First-principles data

[HSE06 hybrid DFT] monoclinic TiGe₃Te₈ [P2, #3]: electronic density of states near the Fermi level (within about 0.4 eV) = 0.256 states/eV per atom